{"compound": "amorphous InGaZnO4 of low density (5.53 g/cm³)", "system": "In atom (bonded to 5 O; to 6 O without the defect; 2.64 Å from the defect) at an O vacancy (charge +2; the missing O was bonded to 3 In and 1 Ga; nearest metals Ga at 2.1 Å, In at 2.3 Å, In at 2.6 Å, In at 2.6 Å and Ga at 3.3 Å)", "method": "r2SCAN meta-GGA", "remark": "not checked against measurements; a learned potential made the glass; includes a lasting rearrangement of the glass; without the cell's charged background, about 0.2 eV higher per unit of positive charge; with the core hole its sign may differ", "initial-state indium 1s core-electron binding energy minus its mean value in the film without defects [eV]": 0.20, "In 1s BE shift (initial state only, same atom, defective minus pristine) [eV]": 0.30}
{"compound": "amorphous SiO₂ surface with OH at an areal density of 4.1 nm⁻²", "system": "N atom (in C4H12N2Sn; bonded to 2 C and Sn) of the adsorbed product of the step O-H* + O-Sn(NMe2)3* → (O)2Sn(NMe2)2* + HNMe2 (earlier: Sn(NMe2)4 binds at O-H and loses NMe2 as HNMe2), coverage = 0.69/nm2", "method": "r2SCAN on r2SCAN+rVV10 geometries", "remark": "one small patch, and a learned potential made the glass; the surface is metastable, as it has a lower form; the product may have lower forms", "Bader charge on N in the ground state [e]": -1.22, "N Bader charge (core-hole state, incl. hole charge) [e]": -1.15, "Bader electrons gained by the adsorbate upon core-hole creation (overestimates the charge transfer)": 0.18}
{"compound": "SiMe2(NMe2)2 adsorbed on bare Mo(110)", "system": "coverage 0.89 per nm², reacted: split into SiC5H15N2 (on Mo) and CH3 (on Mo), 1 Si-C bond opened", "method": "rev-vdW-DF2", "remark": "the same calculation in r2SCAN+rVV10 missed its lab check; other products may be lower", "reactive adsorption energy from the gas (negative if exothermic) [eV]": -1.91}
{"compound": "clean (0001) facet of Ru", "system": "reaction Mo(MeCp)(CO)2(NO) → Mo(MeCp)(CO)(NO)* + CO* (Mo(MeCp)(CO)2(NO) = dicarbonyl(methylcyclopentadienyl)(nitrosyl)molybdenum), 1.01 nm² supercell", "method": "RPBE//r2SCAN+rVV10", "remark": "r2SCAN+rVV10 missed its lab check on barriers; a structure isn't fully relaxed", "transition-state energy relative to the adsorbed state [eV]": 0.38, "apparent barrier (transition state vs. separated reactants) [eV]": -1.21}
{"compound": "o-HfO₂ (Pca2₁, polar)", "system": "(001) thin film under -3% biaxial strain", "method": "r2SCAN meta-GGA", "remark": "not checked against measurements", "mean strain-clamped static permittivity, electronic plus ionic": 19.5, "clamped out-of-plane dielectric constant of the film (static)": 20.7, "⟨ε_∞⟩": 4.74, "static relative permittivity ε_r along the long axis a at constant strain": 17.3, "static relative permittivity ε_r along the b axis at constant strain": 20.4, "low-frequency dielectric constant along [001], the polar axis, at constant strain": 20.7}
{"compound": "monoclinic ZrO₂", "space_group": "P2₁/c", "system": "bismuth at the zirconium position (Bi(Zr)), charge +1, atom: O with 1 Bi at 2.14 Å and 3 Zr at 2.21 to 2.31 Å, 2.1 Å from the defect", "method": "PBEsol ΔSCF on r2SCAN geometries", "remark": "such values missed their lab check", "O 1s core-level shift relative to the same site in the perfect crystal [eV]": 0.37, "O 1s core-level binding energy shift relative to the average over O sites in the perfect crystal [eV]": 0.59}
{"compound": "corundum (Al₂O₃)", "system": "selenium at the oxygen position (Se(O)), q = 0", "method": "r2SCAN meta-GGA", "remark": "such values missed their lab check", "ΔE_B(O 1s) relative to the perfect crystal (initial state, mean of 2 atoms 2.7 Å from the defect centre) [eV]": -0.27, "initial-state O 1s core-level binding energy shift relative to the pristine crystal, averaged over 2 atoms at 2.8 Å from the defect center (lower value of 2 inequivalent site types at that distance) [eV]": -0.22, "initial-state O 1s core-level binding energy shift relative to the pristine crystal, averaged over 4 atoms at 2.8 Å from the defect center (higher value of 2 inequivalent site types at that distance) [eV]": -0.03, "ΔE_B(O 1s) relative to the perfect crystal (initial state, mean of 2 atoms 2.9 Å from the defect centre) [eV]": 0.01, "defect-induced change in the 1s binding energy of one oxygen atom 3.0 Å from the center of the defect (initial-state model, relative to the perfect crystal) [eV]": 0.04, "ΔE_B(O 1s) relative to the perfect crystal (initial state, mean of 2 atoms 3.9 Å from the defect centre) [eV]": 0.33}
{"compound": "a-Ta₂O₅ slab with 4.7 surface OH per nm²", "system": "reaction O-H* + Hf(NMe2)4 → O-Hf(NMe2)3* + HNMe2 (Hf(NMe2)4 = tetrakis(dimethylamido)hafnium) at a full inhibitor layer of acetic acid (bound by AcOH + OH* → C2H3O2* + H2O; 3.9 per nm²), less one molecule per cell,, surface cell area 1.27 nm², p = 10 Pa", "method": "transition-state theory on optB88-vdW//r2SCAN+rVV10", "remark": "not checked against measurements; from a constrained structure, not a true saddle; one patch of a glass that a learned potential made; the slab has a lower form; with estimated vibrations", "common logarithm of the rate coefficient for the reverse process (per second) at 250 °C": 6.0, "log10 of the reaction probability at 250 °C": 0.0}
{"compound": "reaction Ti(Cp)* + H* → Ti* + CpH* on N/Ti-terminated TiN(100)", "method": "r2SCAN+rVV10//rev-vdW-DF2", "remark": "the same calculation in rev-vdW-DF2 missed its lab check; a lower minimum lies just before the saddle; the top lies below the separated reactants or products", "E_TS − E_IS, with the reactants adsorbed separately as the initial state [eV]": 2.47}
{"compound": "bare W(110)", "system": "tetrakis(ethylmethylamido)hafnium adsorbed on a full inhibitor layer of aniline (bound by aniline → C6H6N* + ½ H2; 2.0 per nm²), 1.48 nm² cell", "method": "r2SCAN+rVV10", "closest H···W contact, H of the molecule to W of the surface [angstrom]": 2.39, "height of the precursor Hf atom above the topmost heavy atom of the undisturbed layer [angstrom]": 3.4, "net molecular charge in the adsorbed state (Bader partitioning) [e]": -0.03}
{"compound": "clean Si0.5Ge0.5(001)-2×1", "system": "gain peak (mostly the Ge-H stretch of GeH3 bonded to Si) in the infrared difference spectrum (after less before, reacting groups only, field normal to the surface, 20 cm-1 line width) of the step GeH4(g) → GeH3* + H* (at the two atoms of one dimer (bare Si and bare Si)), cell area 2.5 nm²", "method": "r2SCAN+rVV10", "remark": "not checked against measurements; this method's intensities are noisy on Si and Ge, and weak ones by twofold or more; the product may have lower forms", "gain in integrated IR intensity per cell, taken as that of one line of matching height [km/mol]": 35}
{"compound": "the gas-phase dissociative ionization e⁻ + InH(NMe2)2 → InH(NMe2) + NMe2⁺ + 2 e⁻", "method": "B2GP-PLYP-D3(BJ)//ωB97X-D3(BJ)", "remark": "not checked against measurements; a ground state's spin is unsure; the ion is taken intact, though it has a lower isomer", "E_th (thermochemical, 0 K) [eV]": 11.32}